Simulation summary

| formula | space group | theory | result |
|---|---|---|---|
| trigonal Cs3LiCr2Br9 | P-3m1, No. 164 | r2SCAN+U+rVV10 shifted to the HSE06 gap | long-wavelength limit of the optical refractive index n_∞ 2.88; optical dielectric constant 8.28; optical constant n at 589 nm 1.99; zero-frequency electronic birefringence Δn(0) 1.498; birefringence at a wavelength of 589 nm 1.013; energy at which direct absorption first reaches 1 per micrometre 0.48 eV |
| TlScSiS4 | P21/m | r2SCAN shifted to the HSE06 gap | long-wavelength limit of the optical refractive index n_∞ 2.43; optical dielectric constant 5.88; optical constant n at 589 nm 2.57; zero-frequency electronic birefringence Δn(0) 0.089; birefringence at a wavelength of 589 nm 0.091; Abbe number 13 |